HISS predicts that vacant O site near the boundary between non-crystalline Al2O3 and non-crystalline InGa3Zn2O8 (0.3 Å into the amorphous InGa3Zn2O8 from interface 1) (remark: one site in one model; shallow levels aren't counted; includes a wider rearrangement of the stack; a lower structure may be missing) has an equilibrium trap charge state with E_F at E_v of a-InGa3Zn2O8 of 2 e and an equilibrium charge state at E_F = E_C in a-InGa3Zn2O8 of 0.00 e. HISS predicts that a Ga vacancy near the interface of amorphous HfO2 on amorphous InGa3Zn2O8 (3.0 Å into the amorphous InGa3Zn2O8 from interface 1) (remark: one site in one model; shallow levels aren't counted; the defect moves or rebonds away from this site; includes a wider rearrangement of the stack) has an equilibrium trap charge state with E_F at E_v of a-InGa3Zn2O8 of 3 e and an equilibrium charge state at E_F = E_C in a-InGa3Zn2O8 of -3 e.